Calculated properties

Formula  Space group  System  Functional  Remark  Result
Ti3SiC2  P63/mmc  Au migration by the vacancy mechanism, on Si's site, paired with a vacancy of Si  r²SCAN  not checked against measurements; activation energies built on it missed their lab check  migration barrier (within the (001) plane) 0.52 eV; top of the highest hop in which the guest moves (above the lowest guest-vacancy pair) 0.19 eV
gas-phase dissociation InCp3⁻ (rearranged) → InCp2 + Cp⁻  -  -  ωB97M-V//ωB97X-D3(BJ)  not checked against measurements  dissociation energy at 0 K 1.64 eV
cleavage of the Si-N bond in Si(NH2)2(OH)-N(SiH3)2 (Si3N4 cluster model) by aqueous HF in the presence of HCl  -  associative route in 1 M pre-associated etchant with 3 extra explicit solvent waters  PBE0-D3(BJ)/SMD//B3LYP-D4  this method missed its lab check; in ωB97M-V/SMD it lies below a neighboring minimum, so is no barrier from that side  Gibbs energy of the second transition state relative to the separated reactants (H transfer, 25 °C) -47.2 kJ/mol; Gibbs energy of the fourth transition state relative to the separated reactants (H transfer, 25 °C) -70.4 kJ/mol
amorphous Si2N2O terminated with 1.7 NH2, 3.4 OH and 3.4 NH per nm²  -  Br atom (bonded to Hf; one of 4 alike) of intact adsorbed HfBr4, coverage = 0.85/nm2  r2SCAN ΔSCF on r2SCAN+rVV10 geometries  its lab check passed, but had no case like this; one small patch, and a learned potential made the glass; the surface is metastable, as it has a lower form  core-level Br 3d5/2 binding energy (from the vacuum level of the adsorbate-free surface, calibrated to one measured line) 73.88 eV
Ru substituting for Al at the (112)[1-10] symmetric tilt grain boundary in θ-CuAl2  -  boundary loaded with 1.21 solute atoms per nm²  PBEsol  not checked against measurements; may include another fault beside the boundary; a lower structure may exist; a lower, rearranged form isn't counted  segregation energy from the same sort of site in bulk CuAl2 (negative if bound) (most stable site) -1.12 eV
second transition state in the aqueous cleavage of the Si-O bond of Si(OH)3-OAl(OH)2(H2O) (a cluster model of a silicate of Al) by acid hydrolysis with H3O⁺  -  3 further explicit waters, etchant at 1 mol/L, associative path; at this point: H transfer  ωB97M-V/SMD//B3LYP-D4  -  Si-O Wiberg bond order (bond to the leaving group) 0.56
a Ge vacancy near the interface of pseudomorphic Ge on Si(001)  -  3.6 Å into the Ge from interface 1, at a site bonded to 4 Ge  TASK  one site in one model; the same calculation in HSE06 missed its lab check  transition level above valence band of Ge (-1/-2) 0.23 eV
clean anatase TiO2(101) surface  -  C atom (in C2H6N; bonded to 3 H and N; one of 4 alike) of the adsorbed product of the step Hf(NMe2)3* → Hf(NMe2)2* + NMe2* (earlier: Hf(NMe2)4 dissociates at its bond to NMe2), coverage = 0.86/nm2  r2SCAN ΔSCF on r2SCAN+rVV10 geometries  not checked against measurements; the product may have lower forms  core-level C 1s binding-energy shift (relative to C bonded to 3 H and N in gaseous Hf(NMe2)4, a mean over 8 such atoms) -0.36 eV; initial-state part of the C 1s shift (relative to C bonded to 3 H and N in gaseous Hf(NMe2)4, a mean over 8 such atoms) 0.99 eV; final-state (screening) part of the C 1s shift (relative to C bonded to 3 H and N in gaseous Hf(NMe2)4, a mean over 8 such atoms) -1.35 eV
amorphous oxide with a metal composition of In:Ga:Zn = 1:1:2  -  O atom (bonded to 1 In, 2 Ga and 1 Zn; 3.10 Å from the defect) at interstitial H (charge -1; as H on metal; nearest metals Zn at 1.6 Å, Ga at 1.7 Å, Ga at 3.5 Å, In at 3.5 Å and In at 3.6 Å)  r²SCAN  such values missed their lab check; a learned potential made the glass; usually not the lowest form at this charge  quadrupole coupling C_Q of ¹⁷O 3.78 MHz; field-gradient asymmetry η 0.40
cassiterite (O2Sn)  -  N incorporated on the O sublattice next to N incorporated on the O sublattice (NO–NO), charge -1, spin 1/2, about Cs symmetry, nucleus: Sn with 5 O at 2.05 to 2.08 Å and 1 N at 2.11 Å, 2.11 Å from the atom with the most spin, mean of 2 alike  r2SCAN on HSE06 geometries  the isotropic part lacks core polarization  isotropic ¹¹⁹Sn hyperfine coupling a 354 MHz; axial ¹¹⁹Sn hyperfine coupling b (A∥ = a + 2b) 10.1 MHz
amorphous ZrO2  -  reaction Zr-O + H2S → Zr-SH + H-O of one molecule with one Zr-O bond, at one 2.18 Å bond picked as typical, with the attacked Zr bonded to 7 O, and the leaving O to 3 Zr at angles of 102° and 103° to the bond, before the molecule comes  r2SCAN+rVV10  a learned potential made the glass  Bader charge of the attacked Zr 2.66 e; Bader charge of the leaving O -1.29 e
amorphous indium gallium oxide with an atomic In:Ga ratio of 1:5  -  Ga atom (bonded to 5 O; 2.75 Å from the defect) at an O vacancy (charge 0; the missing O was bonded to 3 Ga; nearest metals Ga at 1.4 Å, Ga at 1.7 Å, Ga at 2.8 Å, Ga at 3.1 Å and Ga at 3.3 Å)  HSE06 on r2SCAN geometries  such values missed their lab check; a learned potential made the glass; includes a lasting rearrangement of the glass  quadrupole coupling C_Q of ⁷¹Ga 9.7 MHz
ScF3(100) at its fivefold site  -  ligand transfer F* + SnCl4 → Cl* + SnFCl3, which hands Cl to a top Sc atom (originally bonded to 5 F), 1.62 nm² cell  ωB97M-V//r2SCAN+rVV10  not checked against measurements  adsorption energy before reaction (negative if bound) -1.65 eV; reaction energy (from the separated reactants to the separated products) 0.34 eV
scission of the Si-N bond of Si(NH2)3-NH2 (a Si3N4 model cluster) by HF2⁻ in aqueous solution  -  6 additional explicit H₂O, etchant at 1 mol L⁻¹, associative reaction path  ωB97M-V/SMD//B3LYP-D4  this method missed its lab check  Gibbs energy of the reactant complex relative to the separated reactants (25 °C) 0.7 kJ/mol; Gibbs energy of the first transition state relative to the separated reactants (Si-F forms, 25 °C) 20.3 kJ/mol; Gibbs energy of the intermediate relative to the separated reactants (adduct, 25 °C) -33.2 kJ/mol; Gibbs energy of the second transition state relative to the separated reactants (Si-N breaks, 25 °C) -10.5 kJ/mol; Gibbs energy of the product complex relative to the separated reactants (25 °C) -47.9 kJ/mol
Al-doped tetragonal (P42/nmc) Hf0.5Zr0.5O2 with Al on 12.5% of cation sites and compensating vacancies on 3.12% of O sites  -  epitaxially strained to the (001) plane of the polar phase at +2% biaxial strain, in its own lowest-energy orientation, single Hf14Zr14Al4O62 SQS  r2SCAN+rVV10  this method missed its lab check; the tetragonal cell is distorted, and is tetragonal only on average  energy relative to the monoclinic film 34.2 meV per formula unit
the gas-phase ligand exchange TiHF3 + AlH3 → TiH2F2 + AlH2F  -  -  PBE0-D3(BJ) on a saddle from the learned potential OrbMol-v2  not checked against measurements; DFT didn't confirm this saddle  transition-state electronic energy relative to the separated reactants (singlet path, step 2 of 2) -100.1 kJ/mol
amorphous In-Ga oxide (In:Ga = 3:1)  -  O atom (bonded to 3 In; to 3 In and 1 Ga without the defect; 2.92 Å from the defect) at interstitial H (charge -1; as H on metal; nearest metals In at 1.8 Å, Ga at 2.1 Å, In at 2.7 Å, In at 2.9 Å and In at 3.3 Å)  r²SCAN  such values missed their lab check; a learned potential made the glass; usually not the lowest form at this charge  quadrupole coupling C_Q of ¹⁷O -3.19 MHz; field-gradient asymmetry η 0.42
amorphous In-Zn oxide (In:Zn = 5:1)  -  O atom (bonded to 3 In and 1 Zn at 1.95 to 2.23 Å), defect-free, quenched sample 4  LAK on r2SCAN geometries  such values missed their lab check; a learned potential made the glass  quadrupole coupling C_Q of ¹⁷O 2.59 MHz
amorphous In-Ga-Zn oxide (In:Ga:Zn = 4:1:1)  -  O atom (bonded to 2 In and 2 Zn at 2.07 to 2.15 Å), defect-free, quenched sample 7  LAK on r2SCAN geometries  such values missed their lab check; a learned potential made the glass  quadrupole coupling C_Q of ¹⁷O -1.84 MHz
added Ge atom in a-Ti35Al15N50  -  starting positions at the largest voids, after relaxation, mean over sites  r²SCAN  this method missed its lab check; a learned potential made the glass; single hops understate the barrier to diffusion  barrier of the easiest single hop 1.87 eV; solution energy at the easiest hop's saddle (against bulk Ge) 3.33 eV
Ta2C  P-3m1  K on Ta's site, rich limits set by the pure elements or spontaneous vacancies, ignoring other compounds  optB86b-vdW on r2SCAN geometries  not checked against measurements  solution energy (Ta-rich, K from bulk K) 7.37 eV; solution energy (C-rich, K from bulk K) 6.38 eV
α-quartz SiO2(0001) with 9.7 geminal silanols per nm²  -  Si atom (in Cl5Si2; bonded to 2 Cl and Si, and to O of the surface) of the adsorbed product of the step O-H* + Si2Cl6 → O-Si(SiCl3)Cl2* + HCl (SiCl3 = trichlorosilyl), coverage 0.70 per nm²  r2SCAN on r2SCAN+rVV10 geometries  the product may have lower forms  Bader charge of Si (ground state) 2.37 e; Bader charge of Si (with the core hole, counting its charge) 1.69 e; adsorbate's gain of Bader electrons with the core hole (which overstates the charge transfer) 0.21
freestanding HfO2 membrane with (001) faces and 2 cation layers, derived from the polar oIII polymorph (Pca2_1)  -  c as the polar axis, uptake of 2 H2O per surface in a 26 Å² cell  r2SCAN+rVV10  not checked against measurements; includes the effect of the field from its faces' net charge; it may have no barrier to the lower form; only metastable  excess energy per surface area (mean of both faces, relative to the crystal and free H2O at 0 K) -0.052 J/m²; energy relative to the bulk monoclinic (P21/c) phase and free H2O at 0 K 1.9 meV per cation; energy above the lowest structure found for this film 110 meV per cation
zero-bias junction of w-Al0.86B0.14N(0001) with N-terminated VN(111) on both sides  -  8 cation planes thick, ordered alloy with zigzag chains of the rarer cation, rock-salt VN strained to fit the film, single domain, at the interface that the polarization points toward  r2SCAN+rVV10  not checked against measurements; an electrode reconstructed; an interface reacted  areal density of contacts from the film's Al to the electrode's N 12.6 per nm²; shortest length of contacts from the film's Al to the electrode's N 1.91 Å; mean length of contacts from the film's Al to the electrode's N 1.99 Å; areal density of contacts from the film's Al to the electrode's V 16.1 per nm²; shortest length of contacts from the film's Al to the electrode's V 2.92 Å; mean length of contacts from the film's Al to the electrode's V 3.11 Å
reaction Rh(CH2CHCH2)(CO)2* → Rh(CH2CHCH2)(CO)* + CO* on Si-terminated MnP-type RhSi(011) (axes b < a < c) precovered with 12.6 H per nm²  -  lateral cell area: 1.58 nm²  RPBE//rev-vdW-DF2  the surface itself rearranges; the layer rearranges into a higher form than its reference, and a lower one may exist; no saddle was found on the path  energy of the proposed path's top relative to the gas-phase reactant 1.50 eV
HI on the (111) surface of rhodium precovered with 3.0 PF3 species per nm²  -  lateral cell area: 1.01 nm²  r2SCAN+rVV10//rev-vdW-DF2  the same calculation in rev-vdW-DF2 missed its lab check on clean surfaces; the slab's lower magnetic state isn't used  adsorption energy (negative if bound) -1.06 eV
InP  F-43m, No. 216  Ge substituting for In at the In-core 60° perfect dislocation, Burgers vector 1/2⟨110⟩, line along ⟨110⟩, glide plane (111), core structure: glide set, with a 5/7 ring and a single period, one defect per 16.7 Å of line  HSE06 on r2SCAN geometries  the same calculation in r2SCAN missed its lab check in Si; includes the potential of a charged line, which depends on the cell  binding energy to the dislocation (positive if they attract, Fermi level 0.24 eV above the valence band) 0.51 eV; binding energy to the dislocation (positive if they attract, Fermi level 1.2 eV above the valence band) 1.18 eV
single W adatom on the Mo(110) surface whose outermost layer is one-quarter Ta  -  -  r2SCAN+rVV10  this method missed its lab check on metal adatoms; the added element's arrangement is assumed  adsorption energy from the free atom (negative if bound) -6.535 eV
hydrogen interstitial defect in a-In-W-O, In/W = 14/1  -  site-averaged value  HISS  a learned potential made the glass; not checked against measurements; some of its traps are shallow in r2SCAN, and may ionise in a larger cell  energy as a hydroxyl beside two trapped electrons less that as a hydride (charge -1) -0.45 eV
sphalerite-structure GaN:(Li,Ta) with 16.7 at.% Li and 16.7 at.% Ta relative to all cations  -  cell and ions relaxed to zero stress, single Ga32Li8Ta8N48 SQS cell  r2SCAN+rVV10  -  mean Bader charge of Ga 1.63 e; mean Bader charge of Ta 2.48 e; mean Bader charge of Li 0.88 e; mean Bader charge of N -1.65 e
an extra Ni atom in hydrogenated amorphous silicon carbonitride (SiCN:H) with 21% H  -  charge 0, mean over cells' lowest sites  r2SCAN+rVV10 on r2SCAN geometries  not checked against measurements; the glass is a bond-switching model; the guest binds to a flaw of the glass in some cells; the glass settled further in some cells  solution energy (against bulk Ni) 0.35 eV; solution energy (against a free Ni atom) -4.50 eV
beta-Ga2O3  C2/m  N on O's site next to Ti on Ga's site, charge 0, on the O site with 3 Ga at 1.84 to 1.94 Å and the Ga site with 6 O at 1.94 to 2.07 Å, atom: Ti with 1 N at 1.80 Å and 5 O at 1.95 to 2.17 Å, part of the defect  r²SCAN  -  Bader charge of Ti (ground state) 2.23 e